Simulation summary

PBEsol on r²SCAN+rVV10 geometries run on rock-salt SrO with 1 Mg for Sr in 16 formula units, stress-free, space group R3m, pseudocubic axes a ≤ b ≤ c (remark: not checked against measurements) finished: ⟨Z*_aa⟩ of Sr = 2.44 e, average Sr Born charge Z* parallel to b = 2.44 e, mean cc component of the Born effective charge tensor of Sr = 2.44 e, ⟨Z*_aa⟩ of Mg = 2.10 e, average Mg Born charge Z* parallel to b = 2.10 e, mean cc component of the Born effective charge tensor of Mg = 2.10 e
PBEsol on r²SCAN+rVV10 geometries run on SrO in the rock-salt structure with Be occupying 1 of the 16 Sr sites in the cell, R3m, stress-free, axes a_pc ≤ b_pc ≤ c_pc (remark: not checked against measurements) finished: ⟨Z*_aa⟩ of Sr = 2.43 e, average Sr Born charge Z* parallel to b = 2.43 e, mean cc component of the Born effective charge tensor of Sr = 2.43 e, ⟨Z*_aa⟩ of Be = 1.64 e, average Be Born charge Z* parallel to b = 1.64 e, mean cc component of the Born effective charge tensor of Be = 1.64 e